We ran DFT-PBE on the (100) face of WHfO4 [No. 31] (6.1-Å-thick slab) and found that its ionization potential is 3.65 eV. We ran DFT-PBE on the (11-20) surface of NaBiF4 [R-3m] (4.1 Å film) and found that its ionization potential is 6.87 eV. When a 2D form of Janus PtSSe (number of layers: 2) is calculated with DFT-PBEsol (remark: doubtful), the ionization potential is 4.67 eV. When the (100) surface of HfO2 [P42/nmc] (7.1 Å film) is calculated with PBE+rVV10L, the ionization potential is 5.70 eV.